Calculated properties

Within HSE06 hybrid DFT, orthorhombic Al1 Ce2 N5 Ta1 [Cmc21] is found to have a largest magnitude of the magnetisation integrated over one Ce-centred atomic sphere of 0.66 μB.

tetragonal C1 Mo1 Ta1 [P4/nmm] was studied in r2SCAN meta-GGA, where its electric field gradient (EFG) Vzz at tantalum nuclei equals 1.83 ×10²¹ V/m², its η of the EFG at Ta equals 0.00, its absolute value of eQV_zz/h at the tantalum nucleus equals 141 MHz, its highest NQR transition frequency for Ta equals 30.1 MHz, its electric field gradient (EFG) Vzz at molybdenum nuclei equals -4.84 ×10²¹ V/m² and its η of the EFG at Mo equals 0.00.

Within r2SCAN meta-GGA, monoclinic Ca4 F10 Li1 [C2/m] is found to have an electron mass parallel to the a-axis of 6.2 m_e and a me* along b of 7.7 m_e.

monoclinic N3 Re1 Yb1 [C2/c] was studied in r2SCAN meta-GGA, where its occupation n_5d per Yb atom equals 1.1, its DOS-weighted average of E − E_VBM over occupied Yb 5d states equals -4.62 eV, its occupation n_4f per Yb atom equals 13.6, its DOS-weighted average of E − E_VBM over occupied Yb 4f states equals -0.25 eV, its occupation n_5d per Re atom equals 4.3 and its DOS-weighted average of E − E_VBM over occupied Re 5d states equals -6.12 eV.

KYMnS3 [Cmcm] was studied in r2SCAN+rVV10, where its convex hull distance ΔE_hull equals 38 meV atom⁻¹, its cohesive energy (E_coh) equals 4.79 eV per atom and its mass per unit volume equals 3.15 g/cc.

Within r2SCAN + SOC, orthorhombic Cd1 Hg2 S1 Se2 [Cmc21] is found to have an energy separation of the spin-split valence bands of 0.00 meV, a linear spin-splitting coefficient for holes of 0.12 eV Å, a CB spin splitting of 0.00 meV and a CB spin-splitting coefficient α of 0.71 eV Å.

Within r2SCAN+rVV10, monoclinic Br4 Li1 Sc1 [P2/m] is found to have a calculated smallest valence-to-conduction band separation at the same k-point of 2.73 eV.

Ti3CuGa2 [Cmmm] was studied in r2SCAN meta-GGA, where its incompressibility equals 126 GPa.

Within r2SCAN meta-GGA, tetragonal Al4 Co5 In1 [P4/mmm] is found to have a shear modulus μ of 112 GPa, a modulus of elasticity in tension of 271 GPa, a transverse contraction ratio of 0.22, a mass per unit volume of 7.08 g/cc, an incompressibility K of 159 GPa and a universal anisotropic index of 0.28.

Within r2SCAN meta-GGA, orthorhombic Ge7 Y4 [C2221] (remark: metallic, and in good metals electrons carry most of the heat) is found to have a B/G ratio of 1.76, a longitudinal wave speed cL of 4.76 km s⁻¹, a transverse acoustic velocity of 2.71 km s⁻¹, a vm of 3.01 km s⁻¹, a ΘD of 323 K and a theoretical minimum κL of 0.74 W/m-K.

Within r2SCAN meta-GGA, tetragonal Ca1 Cs2 Sb2 Yb1 [P-4m2] is found to have a r2SCAN Eg w/o SOC of 0.26 eV.

Within r2SCAN+U, triclinic Ca1 Mn2 O14 P4 [P1] is found to have a shear modulus μ of 30.3 GPa, a modulus of elasticity in tension of 76.1 GPa, a transverse contraction ratio of 0.26, a mass per unit volume of 3.04 g/cc, an incompressibility K of 40.0 GPa and a universal anisotropic index of 2.2.